Computed values

3C-silicon carbide (space group F-43m, no. 216), W<sub>Si</sub>, 3C polytype, charge 0, spin 1, about Td symmetry, nucleus: Si with 4 C at 1.89 Å, 4.36 Å from the atom with the most spin, mean of 6 alike by HSE06 (remark: the isotropic part lacks core polarization) → isotropic ²⁹Si hyperfine coupling a -1.07 MHz, axial ²⁹Si hyperfine coupling b (A∥ = a + 2b) -0.17 MHz